## AlN, Ni_Al center, charge -1, spin 1, about Cs symmetry, nucleus: Al with 4 N at 1.84 to 1.91 Å, 3.09 Å from the atom with the most spin, mean of 2 alike
HSE06 results
remark: the isotropic part lacks core polarization
principal ²⁷Al hyperfine value (smallest in size): 4.48 MHz
principal ²⁷Al hyperfine value (middle in size): 4.76 MHz
principal ²⁷Al hyperfine value (largest in size): 6.73 MHz

## alpha-Al2O3 (space group R-3c), F on O's site next to Hf on Al's site, charge +1, spin 1/2, about C1 symmetry, nucleus: Al with 6 O at 1.84 to 2.00 Å, 3.61 Å from the atom with the most spin
HSE06 results
remark: the isotropic part lacks core polarization
principal ²⁷Al hyperfine value (smallest in size): 16.7 MHz
principal ²⁷Al hyperfine value (middle in size): 16.9 MHz
principal ²⁷Al hyperfine value (largest in size): 19.7 MHz

## rutile (TiO2), Al_Ti-H_i pair, charge +1, spin 1/2, about C1 symmetry, nucleus: Al with 6 O at 1.87 to 1.96 Å, part of the defect, 1.94 Å from the atom with the most spin
HSE06 results
remark: the isotropic part lacks core polarization
principal ²⁷Al hyperfine value (smallest in size): -17.4 MHz
principal ²⁷Al hyperfine value (middle in size): -20.5 MHz
principal ²⁷Al hyperfine value (largest in size): -20.7 MHz

## ferroelectric orthorhombic HfO2, Al_Hf-H_i pair, charge -1, spin 1/2, about C1 symmetry, nucleus: Al with 6 O at 1.87 to 2.04 Å, part of the defect, 3.9 Å from the atom with the most spin
HSE06 results
remark: this charge is never the stable one; the electron may be partly the host's own; the isotropic part lacks core polarization
principal ²⁷Al hyperfine value (smallest in size): 0.68 MHz
principal ²⁷Al hyperfine value (middle in size): 1.09 MHz
principal ²⁷Al hyperfine value (largest in size): 1.93 MHz

## GaN, Al_Ga-Li_Ga pair, charge 0, spin 1, about C1 symmetry, nucleus: Al with 4 N at 1.84 to 1.92 Å, part of the defect, 3.86 Å from the atom with the most spin
HSE06 results
remark: the isotropic part lacks core polarization
principal ²⁷Al hyperfine value (smallest in size): -0.93 MHz
principal ²⁷Al hyperfine value (middle in size): -1.54 MHz
principal ²⁷Al hyperfine value (largest in size): -1.67 MHz